First-principles data

r2SCAN meta-GGA predicts that monoclinic C1 N2 Na2 (space group C2/m, monoclinic) has a calculated VBM–CBM gap of 3.9 eV.
mBEEF gives tetragonal Cs1 Mg4 P2 Sb1 (space group P4/mmm, tetragonal) a calculated VBM–CBM gap of 1.6 eV.
DFT-LDA gives In4Cd3 (space group R-3m) (at 4.5 GPa) a calculated VBM–CBM gap of 0.0 eV.
HSE06 hybrid DFT predicts that monoclinic ordered Cs₀.₅Rb₀.₅NaCdO₂ (space group C2, monoclinic) ((001) biaxial strain, ε = +1.2%) has a calculated VBM–CBM gap of 2.6 eV.
rMS-RPBEl gives tetragonal B2 N4 P1 Sc3 (space group I4̄m2, tetragonal) (lattice parameters set to B₂Al₃N₄P values) a calculated VBM–CBM gap of 0.0 eV.
DFT (PBEsol) predicts that tetragonal Cl1 Er1 La2 O4 (space group P4/mmm, tetragonal) (remark: not the ground state; doubtful: the run may have ended in a false, metastable or unconverged electronic or spin state) has a calculated VBM–CBM gap of 0.0 eV.
TASK predicts that tetragonal ordered AlSb₀.₅P₀.₅ (space group I4̄2d, tetragonal) has a calculated VBM–CBM gap of 1.7 eV.
HSE06 hybrid DFT gives tetragonal C6 Si5 Sn1 (space group P4̄m2, tetragonal) a calculated VBM–CBM gap of 1.9 eV.